Simulation summary

| Compound | Symmetry | Case | Functional | Result |
|---|---|---|---|---|
| C11b molybdenum digermanide | - | -1.2% axial strain in the [100] direction | DFT (r2SCAN) | lowest zone-center optical phonon frequency (negative if imaginary) 190.3 cm⁻¹ |
| NbAl3 | Pm-3m | - | DFT (PBEsol) | lowest zone-center optical phonon frequency (negative if imaginary) 215.4 cm⁻¹ |
| AlGa2B3N2P4 | Cm, monoclinic | ε_biax = +1.5% in the (001) plane, all other strains zero | hybrid DFT (HSE06) | lowest zone-center optical phonon frequency (negative if imaginary) 105.0 cm⁻¹ |
| GaPdBa2 | R3m, rhombohedral | - | hybrid DFT (HSE06) | lowest zone-center optical phonon frequency (negative if imaginary) 43.50 cm⁻¹ |
| W3NiB4 | Cm, monoclinic | strained +1.8% in shear between [100] and [010] | DFT (PBEsol) | lowest zone-center optical phonon frequency (negative if imaginary) 86.32 cm⁻¹ |
| CaMnCr4Se8 | F-43m | -1% uniaxial strain along [111] | DFT (PBEsol) | lowest zone-center optical phonon frequency (negative if imaginary) 72.93 cm⁻¹ |
| Cd4BeSSe4 | Imm2, orthorhombic | - | PET-OMat-S (machine-learned potential) | lowest zone-center optical phonon frequency (negative if imaginary) 34.30 cm⁻¹ |
| NiIrZrCd | F-43m, cubic | - | DFT (r2SCAN) | lowest zone-center optical phonon frequency (negative if imaginary) 124.3 cm⁻¹ |
| As4Se3Te3 | Cm | -1% biaxial strain in the (100) plane | PET-OMAD-S+D3(BJ) (machine-learned potential) | lowest zone-center optical phonon frequency (negative if imaginary) 49.97 cm⁻¹ |
| copper monoxide | P42/mmc, tetragonal | [100] axis strained by -2.4%, remaining dimensions unchanged | WC | lowest zone-center optical phonon frequency (negative if imaginary) 165.2 cm⁻¹ |
| NaBHfO4 | I-4, tetragonal | constrained to the NaBTiO4 lattice | hybrid DFT (HSE06) | lowest zone-center optical phonon frequency (negative if imaginary) 110.8 cm⁻¹ |
| ordered Ti0.25Zr0.75S0.25Se1.75 | P3m1, trigonal | - | r2SCAN+D3(BJ) | lowest zone-center optical phonon frequency (negative if imaginary) 18.38 cm⁻¹ |
| IrPdNi2Si2 | P4mm | - | hybrid DFT (HSE06) | lowest zone-center optical phonon frequency (negative if imaginary) 119.3 cm⁻¹ |
| MgSr5O6 | C2/m, monoclinic | biaxially strained by +1% in the (100) plane | DFT (r2SCAN) | lowest zone-center optical phonon frequency (negative if imaginary) -107.2 cm⁻¹; average high-frequency dielectric constant 3.530; zero-frequency electronic refractive index (directional average) 1.879 |
| SbS2 | C2/m, monoclinic | - | r2SCAN+D3(BJ) | lowest zone-center optical phonon frequency (negative if imaginary) 45.38 cm⁻¹ |
| CdPb2S3 | Immm, orthorhombic | - | DFT (r2SCAN) | lowest zone-center optical phonon frequency (negative if imaginary) -39.97 cm⁻¹; average high-frequency dielectric constant 11.53; zero-frequency electronic refractive index (directional average) 3.395 |
| ZnLuPO | R-3m, rhombohedral | - | MACE-MPA-0+D3(BJ) (machine-learned potential) | lowest zone-center optical phonon frequency (negative if imaginary) 76.64 cm⁻¹ |
| SnGeSiO6 | P312 | -4.5% biaxial strain in the (0001) plane | SevenNet-l3i5 (machine-learned potential) | lowest zone-center optical phonon frequency (negative if imaginary) 228.8 cm⁻¹ |
| Hg2Cd5S6Se | Imm2, orthorhombic | [100] axis strained by +2%, remaining dimensions unchanged | PET-OMat-S (machine-learned potential) | lowest zone-center optical phonon frequency (negative if imaginary) 24.08 cm⁻¹ |
| AgCsBr2 | R-3m, rhombohedral | - | PBEsol+D3(BJ) | lowest zone-center optical phonon frequency (negative if imaginary) 57.91 cm⁻¹ |
| ScCoRhSi2 | I-4m2 | - | hybrid DFT (HSE06) | lowest zone-center optical phonon frequency (negative if imaginary) 169.2 cm⁻¹ |
| B2 PdAl | Pm-3m | +1.12% shear strain between [110] and [001] | MACE-MPA-0 (machine-learned potential) | lowest zone-center optical phonon frequency (negative if imaginary) 202.9 cm⁻¹ |
| PtTa | Cmcm, orthorhombic | - | PET-OMat-S (machine-learned potential) | lowest zone-center optical phonon frequency (negative if imaginary) 76.10 cm⁻¹ |
| TiSiC2 | R3m | - | WC | lowest zone-center optical phonon frequency (negative if imaginary) 166.3 cm⁻¹ |
| Bi2MgTe4 | R-3m, rhombohedral | strained +1.2% in shear between [0001] and [1-100] | r2SCAN+D3(BJ) | lowest zone-center optical phonon frequency (negative if imaginary) 27.75 cm⁻¹ |
| Te2Se | R3m, rhombohedral | pressurized to 0.5 GPa | PET-MAD-S 1.6+D3(BJ) (machine-learned potential) | lowest zone-center optical phonon frequency (negative if imaginary) 80.49 cm⁻¹; lattice thermal conductivity at 300 K, averaged over x, y and z 2.355 W/(m K); phonon thermal conductivity perpendicular to the c-axis at 300 K 2.984 W/(m K); κL along the c axis at 300 K 1.097 W/(m K); average κL at 300 K (isotopically pure) 2.370 W/(m K) |
| TlSiS3 | P-31m, trigonal | biaxially strained by +1.5% in the (0001) plane | rVV10 | lowest zone-center optical phonon frequency (negative if imaginary) 23.50 cm⁻¹ |
| YLi2RbCl6 | R-3, rhombohedral | - | DFT (r2SCAN) | lowest zone-center optical phonon frequency (negative if imaginary) 48.47 cm⁻¹ |
| Ge2Zn3O5 | Cm, monoclinic | - | hybrid DFT (HSE06) | lowest zone-center optical phonon frequency (negative if imaginary) 56.83 cm⁻¹ |
| Ga2AlB2N5 | R3m | - | PET-OMAD-S (machine-learned potential) | lowest zone-center optical phonon frequency (negative if imaginary) 97.22 cm⁻¹ |
| RuPd2NiGe2 | P-4m2 | +1% uniaxial strain along [001] | DFT (PBEsol) | lowest zone-center optical phonon frequency (negative if imaginary) 83.83 cm⁻¹ |
| CuGaSnTe4 | I-4 | - | hybrid DFT (HSE06) | lowest zone-center optical phonon frequency (negative if imaginary) 53.59 cm⁻¹ |